DFT results

orthorhombic BaCu2P4 (#70), relaxed using the r2SCAN functional, a the shortest axis and c the longest by DFT (r2SCAN) → ρ₀λ product along a (constant mean free path approximation) 106 ×10⁻¹⁶ Ω m², ρλ along the b axis at constant λ 90.3 ×10⁻¹⁶ Ω m², ρ₀λ product along c (constant mean free path approximation) 98.2 ×10⁻¹⁶ Ω m², ρ0λ from the directionally averaged conductivity in the constant-mean-free-path approximation 97.6 ×10⁻¹⁶ Ω m²
BaRh2Ge2 (I4/mmm), r2SCAN structure by LAK → ρ₀λ product along a (constant mean free path approximation) 36.6 ×10⁻¹⁶ Ω m², ρ₀λ product along c (constant mean free path approximation) 24.1 ×10⁻¹⁶ Ω m², ρ0λ from the directionally averaged conductivity in the constant-mean-free-path approximation 31.2 ×10⁻¹⁶ Ω m²
YPd2In (Fm-3m), r2SCAN structure by DFT-PBEsol (remark: the lattice has imaginary phonons at 295 K in one or more functionals) → ρ₀λ product (constant mean free path approximation) 10.5 ×10⁻¹⁶ Ω m²
Ca5Pd2 (C2/c), r2SCAN structure, axes b < c < a by DFT-PBEsol → ρ0λ from the directionally averaged conductivity in the constant-mean-free-path approximation 28.0 ×10⁻¹⁶ Ω m²
hexagonal SrAg5 (#191), at the r2SCAN equilibrium geometry by LAK → ρ₀λ product along a (constant mean free path approximation) 14.6 ×10⁻¹⁶ Ω m², ρ₀λ product along c (constant mean free path approximation) 8.02 ×10⁻¹⁶ Ω m², ρ0λ from the directionally averaged conductivity in the constant-mean-free-path approximation 11.5 ×10⁻¹⁶ Ω m²
β-LiPb (#221), at the r2SCAN equilibrium geometry by hybrid DFT (HSE06) (remark: the lattice has imaginary phonons at 295 K in one or more functionals) → ρ₀λ product (constant mean free path approximation) 8.39 ×10⁻¹⁶ Ω m²
hexagonal BaZnSn (#194), at the r2SCAN equilibrium geometry by DFT (r2SCAN) → ρ₀λ product along a (constant mean free path approximation) 77.8 ×10⁻¹⁶ Ω m², ρ₀λ product along c (constant mean free path approximation) 188 ×10⁻¹⁶ Ω m², ρ0λ from the directionally averaged conductivity in the constant-mean-free-path approximation 96.7 ×10⁻¹⁶ Ω m²
padmaite (BiPdSe), at the r2SCAN equilibrium geometry by hybrid DFT (HSE06) → ρ₀λ product (constant mean free path approximation) 29.6 ×10⁻¹⁶ Ω m²
Ca2Pd3Sb4 (I4/mmm), r2SCAN structure by r²SCAN + spin-orbit coupling → ρ₀λ product along a (constant mean free path approximation) 15.2 ×10⁻¹⁶ Ω m², ρ₀λ product along c (constant mean free path approximation) 101 ×10⁻¹⁶ Ω m², ρ0λ from the directionally averaged conductivity in the constant-mean-free-path approximation 21.2 ×10⁻¹⁶ Ω m²
orthorhombic YPdAl (#62), structure optimized with r2SCAN, axes chosen so that c > a > b by hybrid DFT (HSE06) → ρ₀λ product along a (constant mean free path approximation) 18.9 ×10⁻¹⁶ Ω m², ρλ along the b axis at constant λ 16.9 ×10⁻¹⁶ Ω m², ρ₀λ product along c (constant mean free path approximation) 26.4 ×10⁻¹⁶ Ω m², ρ0λ from the directionally averaged conductivity in the constant-mean-free-path approximation 20.0 ×10⁻¹⁶ Ω m²
hexagonal ditantalum nitride (#162), at the r2SCAN equilibrium geometry by DFT-PBEsol → ρ₀λ product along a (constant mean free path approximation) 22.3 ×10⁻¹⁶ Ω m², ρ₀λ product along c (constant mean free path approximation) 10.4 ×10⁻¹⁶ Ω m², ρ0λ from the directionally averaged conductivity in the constant-mean-free-path approximation 16.1 ×10⁻¹⁶ Ω m²
hexagonal BaAg5 (#191) by LAK (remark: not checked against measurements) → ρ₀λ product along a (constant mean free path approximation) 22.7 ×10⁻¹⁶ Ω m², ρ₀λ product along c (constant mean free path approximation) 8.98 ×10⁻¹⁶ Ω m², directionally averaged resistivity–mean free path product, constant-λ approximation 15.0 ×10⁻¹⁶ Ω m²
hexagonal La3MgBi5 (#193), at the r2SCAN equilibrium geometry by LAK (remark: without dispersion, so weakly bound layers or chains may lie too far apart) → ρ₀λ product along a (constant mean free path approximation) 37.2 ×10⁻¹⁶ Ω m², ρ₀λ product along c (constant mean free path approximation) 22.5 ×10⁻¹⁶ Ω m², ρ0λ from the directionally averaged conductivity in the constant-mean-free-path approximation 30.5 ×10⁻¹⁶ Ω m²
orthorhombic Zr3NiO (#63), structure optimized with r2SCAN, axes chosen so that b > c > a by DFT-PBEsol → ρ₀λ product along a (constant mean free path approximation) 12.2 ×10⁻¹⁶ Ω m², ρλ along the b axis at constant λ 20.0 ×10⁻¹⁶ Ω m², ρ₀λ product along c (constant mean free path approximation) 17.3 ×10⁻¹⁶ Ω m², ρ0λ from the directionally averaged conductivity in the constant-mean-free-path approximation 15.8 ×10⁻¹⁶ Ω m²
orthorhombic Zr5Pd9P7 (#38), structure optimized with r2SCAN, axes chosen so that b > c > a by r²SCAN + spin-orbit coupling → ρ₀λ product along a (constant mean free path approximation) 52.7 ×10⁻¹⁶ Ω m², ρλ along the b axis at constant λ 86.7 ×10⁻¹⁶ Ω m², ρ₀λ product along c (constant mean free path approximation) 44.5 ×10⁻¹⁶ Ω m², ρ0λ from the directionally averaged conductivity in the constant-mean-free-path approximation 56.6 ×10⁻¹⁶ Ω m²
orthorhombic LaNi (#63), structure optimized with r2SCAN, axes chosen so that b > c > a by hybrid DFT (HSE06) → ρ₀λ product along a (constant mean free path approximation) 12.5 ×10⁻¹⁶ Ω m², ρλ along the b axis at constant λ 19.7 ×10⁻¹⁶ Ω m², ρ₀λ product along c (constant mean free path approximation) 8.82 ×10⁻¹⁶ Ω m², ρ0λ from the directionally averaged conductivity in the constant-mean-free-path approximation 12.3 ×10⁻¹⁶ Ω m²